First-principles data

Formula & Space group & System & Method & Remark & a$_{iso}$(²⁷Al) [MHz] & b(²⁷Al) = (A$_∥$ − A$_{iso}$)/2 [MHz] \\
\hline
wurtzite AlN & P63mc & Ca on Al's site next to Mg on Al's site, charge -1, spin 1/2, about Cs symmetry, nucleus: Al with 4 N at 1.87 to 1.90 Å, 4.5 Å from the atom with the most spin, mean of 2 alike & PBEsol on HSE06 geometries & rough, as it's sensitive to the k-mesh; the isotropic part lacks core polarization & 0.92 & 1.63 \\